Relaxed structures from a DFT study of interstitial N at the perfect basal screw dislocation in GaN (P63mc)

They can include metastable forms and reference structures, such as a clean host or a free molecule. Learned potentials proposed many of the starting structures, and made any amorphous part.

The defect in the dipole's cell (Ga288N289, charge +2, net moment 1 μB), relaxed in r2SCAN:
577
Lattice="16.6421 -15.5336 1.5917 16.5744 15.5336 -1.592 0 0 12.7345" pbc="T T T"
N 23.269 7.446 -0.664
Ga 10.365 8.081 -0.638
N 12.206 7.454 -0.48
Ga 21.427 8.101 -0.5
N 21.438 10.047 -0.487
Ga 12.216 10.656 -0.501
N 21.433 4.864 -0.382
Ga 12.219 5.5 -0.418
N 17.741 7.456 -0.401
Ga 15.9 8.089 -0.399
N 15.904 10.041 -0.408
Ga 17.743 10.679 -0.398
N 15.907 4.863 -0.309
Ga 17.739 5.508 -0.313
N 17.737 12.63 -0.327
Ga 15.902 13.261 -0.311
N 12.204 2.265 -0.182
Ga 21.379 2.915 -0.23
N 26.177 1.908 -0.097
N 17.725 2.271 -0.124
Ga 15.889 2.914 -0.139
N 15.926 -0.318 0.141
Ga 17.751 0.324 0.118
N 21.454 -0.319 0.21
Ga 12.238 0.321 0.184
N 3.862 2.275 0.203
Ga 29.748 2.926 0.19
N 17.765 -2.904 0.324
Ga 15.924 -2.267 0.301
Ga 23.266 0.329 0.285
N 12.242 -2.916 0.394
Ga 21.447 -2.277 0.417
N 10.428 -0.32 0.381
Ga 10.411 -2.261 0.538
N 23.29 -2.903 0.622
Ga 7.611 2.905 0.556
N 7.613 4.856 0.605
N 10.402 -5.503 0.666
Ga 23.299 -4.867 0.651
Ga 26.043 5.469 0.669
N 25.791 2.503 0.848
N 27.01 -5.489 0.921
N 9.43 7.447 0.94
Ga 24.201 8.093 0.905
Ga 6.702 -4.842 0.95
N 6.692 -2.891 0.971
Ga 27.03 -2.311 1.038
N 24.187 4.876 1.05
Ga 9.444 5.49 0.96
N 26.997 -0.312 1.128
N 20.504 7.461 1.106
Ga 13.137 8.083 1.119
N 13.14 10.036 1.096
Ga 20.505 10.687 1.118
N 28.855 -2.919 1.182
Ga 4.857 -2.266 1.176
N 9.393 2.252 1.242
N 13.148 4.862 1.197
Ga 20.493 5.517 1.209
N 14.977 7.453 1.192
Ga 18.66 8.097 1.184
N 18.667 10.045 1.186
Ga 14.98 10.672 1.183
Ga 6.647 0.354 1.315
Ga 23.845 3.006 1.289
N 18.665 4.869 1.286
Ga 14.982 5.502 1.268
N 14.975 12.626 1.264
Ga 18.663 13.268 1.272
N 4.839 -0.317 1.387
N 32.534 -0.32 1.436
Ga 28.83 0.317 1.371
N 20.472 2.276 1.418
Ga 13.134 2.914 1.4
Ga 18.634 2.92 1.447
Ga 1.153 0.326 1.469
N 14.968 2.271 1.466
N 14.991 -13.266 1.72
Ga 18.686 -12.613 1.746
N 18.684 -0.317 1.735
Ga 14.995 0.322 1.715
N 13.173 -0.321 1.791
Ga 20.504 0.332 1.753
N 28.765 2.281 1.773
Ga 4.798 2.926 1.834
N 18.697 -10.663 1.908
Ga 15.027 -10.026 1.919
N 15.005 -2.907 1.909
Ga 18.683 -2.269 1.909
N 13.178 -10.671 1.996
Ga 20.536 -10.023 1.994
N 15.006 -8.081 1.992
Ga 18.693 -7.44 2.005
N 18.693 -5.49 1.998
Ga 15.008 -4.853 1.995
N 20.524 -2.904 2.007
Ga 13.167 -2.268 1.959
N 24.276 -0.286 2.021
Ga 9.444 0.325 1.963
N 6.592 2.245 2.02
N 20.531 -8.073 2.09
Ga 13.174 -7.431 2.061
N 13.169 -5.493 2.078
Ga 20.531 -4.86 2.067
N 9.463 -8.119 2.249
N 9.463 -2.903 2.172
Ga 24.235 -2.261 2.216
Ga 6.663 5.487 2.187
Ga 24.234 -7.455 2.293
N 24.24 -5.494 2.26
Ga 9.471 -4.847 2.269
Ga 27.11 3.08 2.317
N 27.008 4.953 2.263
N 7.636 -5.494 2.52
Ga 26.075 -4.868 2.503
N 23.264 7.473 2.529
Ga 10.366 8.079 2.546
N 26.063 -2.9 2.579
Ga 7.641 -2.248 2.551
N 10.389 4.854 2.591
Ga 23.242 5.55 2.665
N 12.207 7.452 2.702
Ga 21.418 8.111 2.684
N 21.435 10.054 2.696
Ga 12.214 10.662 2.681
N 3.924 -2.898 2.767
Ga 29.786 -2.274 2.801
N 7.686 -0.307 2.758
Ga 26.03 0.304 2.785
Ga 10.379 2.91 2.831
N 21.419 4.882 2.809
Ga 12.22 5.499 2.764
N 17.741 7.458 2.783
Ga 15.899 8.09 2.784
N 15.904 10.041 2.773
Ga 17.743 10.68 2.785
N 29.769 -0.313 2.944
N 23.12 2.259 2.907
N 15.905 4.864 2.874
Ga 17.736 5.51 2.871
N 17.739 12.631 2.855
Ga 15.904 13.261 2.872
N 2.079 -0.315 3.035
Ga 3.906 0.34 3.025
Ga 31.612 0.314 3.041
N 12.204 2.265 3.001
Ga 15.886 2.915 3.044
Ga 21.315 2.939 3.017
N 17.722 2.274 3.061
N 17.758 -13.261 3.313
Ga 15.937 -12.617 3.319
N 15.924 -0.317 3.324
Ga 17.749 0.326 3.302
N 21.432 -0.323 3.398
Ga 12.238 0.321 3.367
N 3.863 2.275 3.385
Ga 29.785 2.921 3.385
N 15.937 -10.67 3.497
Ga 17.779 -10.024 3.505
N 17.763 -2.904 3.507
Ga 15.924 -2.266 3.485
Ga 23.23 0.329 3.492
N 21.463 -10.657 3.586
Ga 12.291 -9.981 3.616
N 17.768 -8.076 3.59
Ga 15.932 -7.438 3.585
N 15.929 -5.491 3.588
Ga 17.768 -4.855 3.581
N 12.243 -2.916 3.577
Ga 21.446 -2.28 3.6
N 10.428 -0.32 3.564
N 25.976 2.25 3.623
N 12.246 -8.056 3.666
Ga 21.463 -7.446 3.695
N 21.465 -5.489 3.674
Ga 12.242 -4.858 3.678
Ga 10.412 -2.261 3.721
Ga 7.612 2.904 3.739
Ga 10.397 -7.442 3.828
N 10.401 -5.498 3.846
Ga 23.302 -4.855 3.828
N 23.293 -2.89 3.795
N 7.613 4.854 3.788
N 23.3 -8.09 3.863
Ga 26.027 5.556 3.895
N 27.013 -5.496 4.103
Ga 6.699 -4.837 4.132
Ga 9.443 5.488 4.142
N 9.43 7.443 4.122
Ga 24.193 8.122 4.102
N 6.692 -2.888 4.152
Ga 27.025 -2.284 4.211
N 24.213 4.872 4.218
N 27.035 -0.329 4.333
Ga 24.187 2.928 4.336
N 20.5 7.468 4.293
Ga 13.138 8.082 4.3
N 13.142 10.034 4.277
Ga 20.505 10.688 4.304
N 28.855 -2.917 4.362
Ga 4.856 -2.265 4.359
N 9.393 2.251 4.426
N 13.148 4.86 4.38
Ga 20.485 5.527 4.404
N 14.978 7.453 4.375
Ga 18.657 8.1 4.369
N 18.667 10.047 4.369
Ga 14.982 10.67 4.366
N 14.98 12.622 4.447
Ga 6.647 0.353 4.498
N 18.659 4.871 4.472
Ga 14.981 5.502 4.452
Ga 18.665 13.268 4.455
N 4.84 -0.316 4.569
N 32.537 -0.32 4.615
Ga 28.85 0.314 4.561
N 20.436 2.27 4.624
Ga 13.133 2.913 4.584
Ga 18.614 2.923 4.645
Ga 1.155 0.326 4.651
N 14.967 2.271 4.651
N 15.009 -13.27 4.895
Ga 18.686 -12.612 4.926
N 18.673 -0.321 4.921
Ga 14.994 0.323 4.899
Ga 20.489 0.328 4.944
N 28.806 2.267 4.945
N 13.172 -0.32 4.975
Ga 4.799 2.926 5.016
N 18.697 -10.663 5.09
Ga 15.03 -10.022 5.106
N 15.005 -2.906 5.092
Ga 13.167 -2.267 5.142
Ga 18.68 -2.272 5.093
Ga 9.445 0.324 5.147
N 13.185 -10.67 5.177
Ga 20.536 -10.022 5.176
N 15.007 -8.078 5.178
Ga 18.693 -7.44 5.188
N 18.692 -5.49 5.181
Ga 15.008 -4.852 5.179
N 20.522 -2.906 5.191
N 24.284 -0.309 5.188
N 6.593 2.245 5.203
Ga 26.995 2.925 5.21
N 20.531 -8.073 5.272
Ga 13.174 -7.427 5.256
N 13.169 -5.489 5.267
Ga 20.531 -4.861 5.25
N 9.455 -8.054 5.448
N 24.24 -5.495 5.437
N 9.463 -2.9 5.355
Ga 24.24 -2.269 5.396
N 26.997 4.862 5.406
Ga 6.663 5.485 5.369
Ga 24.234 -7.455 5.474
Ga 9.472 -4.844 5.453
N 7.631 -5.472 5.708
Ga 26.077 -4.868 5.68
Ga 7.64 -2.249 5.735
N 23.265 7.455 5.709
Ga 10.368 8.072 5.726
N 26.067 -2.908 5.755
N 10.389 4.853 5.776
Ga 23.256 5.511 5.821
N 7.686 -0.307 5.943
Ga 26.049 0.303 5.937
Ga 12.22 5.497 5.948
N 12.209 7.449 5.885
Ga 21.425 8.106 5.871
N 21.436 10.052 5.881
Ga 12.215 10.656 5.862
N 3.926 -2.897 5.951
Ga 29.789 -2.282 5.98
N 23.188 2.246 5.996
Ga 10.378 2.909 6.016
N 21.426 4.877 5.987
N 17.741 7.458 5.968
Ga 15.9 8.089 5.968
N 15.906 10.039 5.956
Ga 17.744 10.679 5.97
N 17.743 12.629 6.039
N 29.79 -0.326 6.129
N 15.904 4.864 6.059
Ga 17.735 5.511 6.058
Ga 15.909 13.258 6.053
N 2.082 -0.316 6.217
Ga 3.908 0.34 6.208
Ga 31.621 0.315 6.224
N 12.204 2.265 6.186
Ga 15.881 2.915 6.233
Ga 21.382 2.929 6.161
N 17.712 2.272 6.254
N 17.764 -13.262 6.495
Ga 15.944 -12.618 6.504
N 15.92 -0.319 6.51
Ga 17.743 0.324 6.488
Ga 29.77 2.915 6.541
N 21.442 -0.324 6.575
Ga 12.238 0.321 6.552
Ga 23.244 0.339 6.642
N 3.867 2.275 6.568
N 15.942 -10.671 6.68
Ga 17.781 -10.024 6.689
N 17.761 -2.906 6.691
Ga 15.922 -2.267 6.67
N 10.427 -0.319 6.749
N 25.979 2.235 6.728
N 21.463 -10.657 6.769
Ga 12.261 -10.018 6.798
N 12.237 -8.077 6.85
N 17.769 -8.076 6.774
Ga 15.933 -7.438 6.769
N 15.929 -5.492 6.773
Ga 17.767 -4.855 6.764
N 12.244 -2.911 6.762
Ga 21.451 -2.281 6.78
Ga 21.462 -7.448 6.878
N 21.464 -5.493 6.856
Ga 12.244 -4.852 6.865
Ga 10.411 -2.26 6.906
Ga 7.611 2.905 6.924
N 23.299 -8.093 7.044
Ga 10.403 -7.424 7.022
N 10.404 -5.485 7.035
Ga 23.301 -4.862 7.006
N 23.292 -2.899 6.974
N 7.613 4.855 6.973
Ga 26.046 5.512 7.037
N 27.016 -5.506 7.281
Ga 6.698 -4.831 7.322
N 6.691 -2.883 7.339
Ga 9.444 5.488 7.327
N 9.432 7.444 7.308
Ga 24.199 8.103 7.276
Ga 27.027 -2.291 7.376
N 24.223 4.854 7.392
N 28.858 -2.924 7.544
Ga 4.855 -2.264 7.545
N 27.048 -0.337 7.5
Ga 24.203 2.909 7.458
N 20.502 7.462 7.476
Ga 13.139 8.078 7.483
N 13.145 10.028 7.458
Ga 14.985 10.666 7.549
Ga 20.506 10.686 7.489
N 9.392 2.252 7.611
N 13.148 4.861 7.566
Ga 14.981 5.501 7.637
Ga 20.494 5.517 7.58
N 14.979 7.451 7.56
Ga 18.661 8.097 7.553
N 18.667 10.045 7.555
N 14.988 12.618 7.629
Ga 18.663 13.267 7.641
Ga 28.865 0.301 7.733
Ga 6.646 0.354 7.684
N 18.665 4.869 7.655
N 4.838 -0.315 7.755
N 32.548 -0.324 7.796
Ga 1.163 0.325 7.833
N 14.965 2.271 7.838
N 20.467 2.27 7.784
Ga 13.131 2.913 7.77
Ga 18.637 2.92 7.819
N 15.013 -13.269 8.075
Ga 18.693 -12.612 8.108
N 18.679 -0.32 8.102
Ga 14.994 0.323 8.085
Ga 20.496 0.33 8.117
N 28.826 2.252 8.115
N 13.172 -0.32 8.16
Ga 4.797 2.926 8.202
Ga 27.012 2.916 8.247
N 18.699 -10.663 8.274
Ga 15.026 -10.026 8.286
N 15.004 -2.908 8.278
Ga 13.167 -2.266 8.328
Ga 18.681 -2.272 8.274
Ga 9.444 0.325 8.331
N 13.186 -10.677 8.356
Ga 20.537 -10.024 8.36
N 15.007 -8.08 8.36
Ga 13.172 -7.438 8.435
Ga 18.693 -7.441 8.372
N 13.169 -5.496 8.45
N 18.691 -5.491 8.364
Ga 15.007 -4.855 8.364
Ga 20.53 -4.864 8.431
N 20.521 -2.909 8.369
N 24.292 -0.323 8.362
N 6.591 2.246 8.388
N 20.531 -8.075 8.455
N 9.462 -2.899 8.541
N 9.462 -8.082 8.624
N 24.237 -5.506 8.617
Ga 9.471 -4.843 8.64
Ga 24.241 -2.282 8.568
N 27.006 4.843 8.574
Ga 6.663 5.487 8.555
Ga 24.233 -7.464 8.655
N 7.634 -5.484 8.889
Ga 26.075 -4.887 8.853
N 26.064 -2.932 8.918
Ga 7.64 -2.247 8.921
N 23.27 7.445 8.889
Ga 10.366 8.077 8.913
N 10.389 4.854 8.961
Ga 23.265 5.501 8.986
Ga 12.225 10.643 9.046
N 3.925 -2.899 9.136
N 7.685 -0.305 9.128
Ga 26.058 0.291 9.069
Ga 12.22 5.499 9.133
N 12.208 7.453 9.07
Ga 21.429 8.099 9.052
N 15.905 10.038 9.143
N 21.438 10.047 9.064
Ga 29.8 -2.292 9.155
N 23.2 2.234 9.174
Ga 10.377 2.91 9.2
N 15.907 4.863 9.243
N 21.434 4.871 9.169
Ga 17.739 5.507 9.239
N 17.742 7.456 9.152
Ga 15.901 8.088 9.152
Ga 17.743 10.679 9.154
N 17.739 12.629 9.225
Ga 15.904 13.259 9.241
N 29.808 -0.338 9.304
Ga 21.393 2.924 9.331
N 2.078 -0.316 9.406
Ga 3.905 0.34 9.395
Ga 31.636 0.309 9.403
N 12.202 2.266 9.371
N 17.724 2.271 9.431
Ga 15.889 2.914 9.414
N 17.775 -13.263 9.675
Ga 15.958 -12.618 9.674
N 15.925 -0.319 9.693
Ga 12.237 0.322 9.736
Ga 17.75 0.324 9.67
Ga 29.824 2.911 9.679
N 21.442 -0.332 9.753
Ga 23.239 0.327 9.798
N 26.001 2.236 9.836
N 3.863 2.275 9.755
N 15.942 -10.671 9.862
Ga 17.781 -10.024 9.872
Ga 17.768 -4.856 9.948
N 12.243 -2.916 9.946
N 17.764 -2.906 9.875
Ga 15.924 -2.268 9.853
N 10.427 -0.32 9.933
N 21.463 -10.657 9.954
Ga 12.265 -10.025 9.973
N 12.24 -8.084 10.033
N 17.769 -8.077 9.958
Ga 15.933 -7.44 9.952
N 15.93 -5.493 9.957
N 21.46 -5.497 10.041
Ga 12.243 -4.859 10.047
Ga 21.445 -2.288 9.958
Ga 21.46 -7.452 10.062
N 23.284 -2.921 10.141
Ga 10.412 -2.261 10.091
Ga 7.61 2.905 10.108
N 23.3 -8.089 10.231
Ga 10.403 -7.44 10.197
N 10.403 -5.497 10.218
Ga 23.297 -4.879 10.183
N 7.613 4.856 10.157
Ga 26.046 5.502 10.204
N 27.014 -5.494 10.471
Ga 6.7 -4.839 10.503
N 6.692 -2.889 10.523
Ga 27.047 -2.358 10.513
Ga 9.443 5.49 10.511
N 9.43 7.448 10.492
Ga 24.201 8.096 10.455
N 27.082 -0.401 10.606
Ga 24.217 2.916 10.614
N 24.227 4.851 10.575
N 28.875 -2.939 10.724
Ga 4.856 -2.266 10.728
N 13.148 4.862 10.749
N 14.978 7.452 10.744
N 20.504 7.458 10.658
Ga 13.138 8.079 10.67
Ga 18.662 8.096 10.736
N 13.143 10.03 10.65
N 18.668 10.044 10.738
Ga 14.982 10.668 10.735
Ga 20.507 10.684 10.671
N 9.392 2.252 10.794
N 18.669 4.866 10.838
Ga 14.983 5.501 10.82
Ga 20.497 5.514 10.758
N 14.976 12.622 10.817
Ga 18.663 13.267 10.825
N 4.838 -0.317 10.939
Ga 28.888 0.275 10.9
Ga 6.646 0.354 10.867
N 32.535 -0.322 10.992
Ga 1.154 0.325 11.023
N 14.968 2.271 11.019
N 20.475 2.261 10.958
Ga 13.134 2.914 10.952
Ga 18.64 2.918 10.999
N 15.046 -13.276 11.248
Ga 27.199 2.948 11.156
Ga 18.686 -12.614 11.297
N 13.173 -0.321 11.343
N 18.685 -0.321 11.286
Ga 14.995 0.323 11.267
Ga 20.506 0.321 11.302
N 28.916 2.226 11.262
Ga 4.797 2.926 11.386
N 13.188 -10.684 11.537
N 18.697 -10.664 11.459
Ga 15.029 -10.026 11.469
Ga 20.535 -10.024 11.545
N 15.007 -8.082 11.545
N 18.693 -5.49 11.549
Ga 15.007 -4.856 11.547
N 15.005 -2.909 11.461
Ga 13.167 -2.268 11.51
Ga 18.684 -2.272 11.459
N 24.242 -0.375 11.539
Ga 9.444 0.325 11.515
N 20.53 -8.075 11.641
Ga 13.171 -7.442 11.615
Ga 18.693 -7.441 11.557
N 13.168 -5.5 11.633
Ga 20.532 -4.862 11.618
N 20.528 -2.905 11.558
N 6.591 2.245 11.572
N 9.463 -2.904 11.724
Ga 24.196 -2.338 11.747
N 27.002 4.78 11.746
Ga 6.663 5.488 11.738
N 9.467 -8.097 11.806
Ga 24.234 -7.454 11.843
N 24.239 -5.487 11.808
Ga 9.472 -4.849 11.821
Ga 26.079 -4.868 12.049
N 7.636 -5.492 12.072
N 26.071 -2.88 12.11
Ga 7.641 -2.25 12.104
Ga 26.048 -0.098 12.149
N 10.389 4.855 12.143
Ga 23.258 5.506 12.164
N 3.925 -2.9 12.319
Ga 29.786 -2.288 12.349
N 7.686 -0.308 12.31
N 23.238 2.245 12.397
Ga 10.378 2.91 12.383
N 29.771 -0.328 12.51
N 2.079 -0.317 12.59
Ga 3.905 0.34 12.578
Ga 31.61 0.316 12.598
N 17.759 -13.263 12.868
Ga 15.936 -12.622 12.876
N 15.937 -10.674 13.049
N 21.463 -10.656 13.138
Ga 17.778 -10.026 13.057
N 17.768 -8.078 13.141
Ga 15.933 -7.439 13.135
N 15.93 -5.493 13.14
Ga 17.768 -4.855 13.132
Ga 12.271 -10.025 13.159
N 12.236 -8.09 13.217
Ga 21.461 -7.449 13.246
N 21.464 -5.493 13.226
Ga 12.242 -4.858 13.228
N 23.301 -8.087 13.414
Ga 10.399 -7.445 13.382
